## monoclinic Ti2TaCrN3 (space group C2/m)
GGA-PBEsol results
mean atomic volume: 10.3 Å³ per atom

## Ta5W4Co (space group P4/mmm)
GGA-PBEsol results
mean atomic volume: 16.0 Å³ per atom

## monoclinic Pb5HgTe6 (space group C2/m)
r²SCAN results
mean atomic volume: 33.8 Å³ per atom

## CdHg2SeTe2 (space group Cmc21)
GGA-PBEsol results
mean atomic volume: 32.3 Å³ per atom

## monoclinic PtZn4Ag4 (space group Cm)
r²SCAN results
mean atomic volume: 15.6 Å³ per atom

## triclinic ordered Ga2AlP0.5Sb0.5Bi2 (space group P1)
r²SCAN results
mean atomic volume: 29.3 Å³ per atom

## NiAg7Al8 (space group Pm-3m)
r²SCAN results
mean atomic volume: 15.6 Å³ per atom

## monoclinic Zr2O2TeS (space group Cm)
rev-vdW-DF2 results
mean atomic volume: 18.3 Å³ per atom

## monoclinic Nb2Te3 (space group C2/m)
GGA-PBEsol results
mean atomic volume: 23.5 Å³ per atom

## δ-Al3Ni2 (space group P-3m1)
GGA-PBEsol results
mean atomic volume: 13.5 Å³ per atom

## SrCd6Zn4 (space group P-6m2)
vdW-DF-C09 results
mean atomic volume: 19.5 Å³ per atom

## monoclinic AlGa3NPAs2 (space group Cm)
HSE results
mean atomic volume: 18.7 Å³ per atom

## orthorhombic Ir6Rh6TiAl3 (space group Fmm2)
PET-OMAD-S (machine-learned potential) results
mean atomic volume: 13.7 Å³ per atom

## Cr3MoC2 (space group Fmm2)
r²SCAN results
mean atomic volume: 9.7 Å³ per atom

## orthorhombic Ti2ZnO (space group Cmcm)
GGA-PBEsol results
mean atomic volume: 12.3 Å³ per atom

## tetragonal LaPd4AlIn (space group I-4m2)
PET-OMat-S (machine-learned potential) results
mean atomic volume: 18.7 Å³ per atom

## monoclinic Nb2VSe4 (space group C2/m)
GGA-PBEsol results
remark: not the ground state
mean atomic volume: 18.8 Å³ per atom

## orthorhombic AlInGe2O7 (space group Imma)
HSE results
mean atomic volume: 9.8 Å³ per atom

## Mo4GaGeC2 (space group P-6m2)
GGA-PBEsol results
mean atomic volume: 13.0 Å³ per atom

## monoclinic ordered GeMgSeS0.5Te0.5 (space group Cm)
r²SCAN results
mean atomic volume: 22.9 Å³ per atom

## triclinic scandium thiophosphate (space group P-1)
PET-OMAD-S+D3(BJ) (machine-learned potential) results
mean atomic volume: 19.8 Å³ per atom

## monoclinic CaY5Se6 (space group C2/m)
GGA-PBEsol results
mean atomic volume: 23.2 Å³ per atom

## monoclinic Au2HgSiSTe2Se (space group Cm)
PET-OMat-S (machine-learned potential) results
mean atomic volume: 28.9 Å³ per atom

## monoclinic Y2Ni8InSnAl4 (space group C2/m)
BEEF-vdW results
mean atomic volume: 16.0 Å³ per atom